First-principles data

Q: What does r2SCAN give for Pd6B (C2/c)?
A: The PDOS(E_F) of palladium 4d orbitals per eV per atom of Pd is 0.55 and the PDOS(E_F) of boron 2p orbitals per eV per atom of B is 0.076.

Q: What does r²SCAN+rVV10 give for C2H9N4NaO3S (P-1)?
A: The size of the S NMR quadrupolar coupling C_Q is 38.7 MHz and the highest-frequency S NQR line is 19.7 MHz.

Task: estimate the r²SCAN+rVV10 result for triniobium octachloride (P-3m1).
Answer: bulk modulus B_0 34 GPa

Task: estimate the r2SCAN result for LaCo2Ru (R3m).
Answer: ΔH_f -0.02 eV per atom